When calcium tetrafluoroborate [R3̄] is calculated with HSE06, the calculated band gap is 11.00 eV.